Calculations on the recoil ejection of SiBr from the surface of surface obtained by adding 0.8 HBr units per nm² to clean Si(100) with p(2×2) dimer buckling (entire SiBr fragment knocked perpendicularly away from the surface, initially held by 3 Si–Si bonds with its Si atom 2.09 Å lower than the highest atom, lateral cell area 1.18 nm², 0 K) with DFT (r2SCAN) (remark: this method missed its lab check on differences between elements' cohesive energies) yield a rigid separation energy of neutral SiBr from the surface (no atoms relaxed) of 6.35 eV.

Calculations on the recoil ejection of Br from the surface of surface obtained by adding 1.6 HBr units per nm² to clean Ge(100) with p(2×2) dimer buckling (1.28 nm² slab at 0 K, outermost Br launched along the outward normal, 1 bond to substrate Ge) with DFT (r2SCAN) (remark: this method missed its lab check on differences between elements' cohesive energies) yield an unrelaxed removal energy of neutral Br (all atoms fixed) of 3.29 eV.